## hydroxylated monoclinic HfO2(001), with 7.6 bridging OH per nm², band of the O-H stretch of hydrogen-bonded OH bonded to two Hf (the lower in wavenumber of 2 such; one mode per cell) at the reacting site after the step O-H* + SiMe3(NMe2) → O-SiMe3* + HNMe2, 1.1 nm² cell
DFT (PBEsol) results
remark: not checked against measurements; the product may have lower forms; rough, from few k-points
in-plane infrared intensity Ix + Iy per cell: 2300 km/mol

## amorphous InGaZnO4, O atom (bonded to 1 In, 1 Ga and 2 Zn; 3.64 Å from the defect) at an O vacancy holding one H (charge +1; as H on metal; the missing O was bonded to 1 In, 1 Ga and 2 Zn; nearest metals Ga at 2.0 Å, Zn at 2.2 Å, Zn at 2.4 Å, In at 3.0 Å and Ga at 3.1 Å)
HSE06 on r²SCAN geometries results
remark: such values missed their lab check; a learned potential made the glass
¹⁷O NMR quadrupolar coupling parameter C_Q: 3.19 MHz

## Si(001) surface with a 2×1 surface unit cell and Cl termination, reaction GeH4(g) + Cl* → H* + GeH3Cl(g) (exchange with a surface group; the two bonds swap partners) at a surface Si atom, slab model with a 2.36 nm² lateral cell
transition-state theory on HSE06-D3(BJ)//r²SCAN+rVV10 results
remark: not checked against measurements
log10 of the rate in s⁻¹ per unoccupied site for gas-phase reactant at 1 Torr crossing the barrier at 400 °C: -8.0
log10 of the rate in s⁻¹ per unoccupied site for gas-phase reactant at 1 Torr crossing the barrier at 600 °C: -5.4
log10 of the rate in s⁻¹ per unoccupied site for gas-phase reactant at 1 Torr crossing the barrier at 800 °C: -3.7
log10 of the rate in s⁻¹ per unoccupied site for gas-phase reactant at 1 Torr crossing the barrier at 1000 °C: -2.6

## α-cristobalite SiO2(101) with 4.9 single silanols per nm², then modified (added HCl: 3.7 per nm²), recoil ejection of HCl from the surface, kick along the outward normal to the group HCl as a whole, which has no covalent bonds to the surface and whose Cl is outermost, 1.63 nm² cell at 0 K
r2SCAN meta-GGA results
Cl-H bond length within the group (before the kick): 1.37 Å
H-Cl distance at its nearest contact with the surface (before the kick): 1.89 Å
initial net Bader charge of the group: -0.07 e
q(Cl) of the kicked atom (Bader partitioning, before recoil): -0.48 e

## amorphous indium gallium zinc oxide with an atomic ratio of In:Ga:Zn = 10:1:1, O atom (of a hydroxyl; neighbours In at 2.12 Å (which has 6 O), In at 2.27 Å (5 O), In at 2.31 Å (6 O); H at 1.002 Å; 1.0 Å from the defect) at interstitial H (charge +1; as a hydroxyl; nearest metals In at 2.7 Å, In at 2.7 Å, In at 2.8 Å, In at 2.8 Å and In at 2.9 Å)
HSE06 ΔSCF on r²SCAN geometries results
remark: a learned potential made the glass; without the cell's charged background, about 0.2 eV higher per unit of positive charge
O 1s BE shift vs. mean O BE of the defect-free film: 1.69 eV

## bare Pt(111), reaction BuPO3H2 → O2P(OH)Bu* + H* (by O-H scission; BuPO3H2 = butylphosphonic acid), 1.07 nm² cell
optB88-vdW//r²SCAN+rVV10 results
remark: r2SCAN+rVV10 missed its lab check on barriers; its electronic state is in doubt
barrier height measured from the adsorbed state: 0.69 eV
TS energy relative to separated reactants: -0.72 eV

## gaseous GaH2(NMe3), name: dihydrido(trimethylamine)gallium
ωB97X-D3(BJ) results
ZPE correction: 3.719 eV

## adatom of carbon on the NbSi2(10-12) surface terminated by silicon atoms, C at 1.0 at./nm², strongest binding site
r²SCAN+rVV10 on rescaled rev-vdW-DF2 geometries results
remark: the same calculation in rev-vdW-DF2 missed its lab check on pure metals
adsorption energy of carbon with respect to gaseous CH4 less 2 H2 (negative values are exothermic): 1.97 eV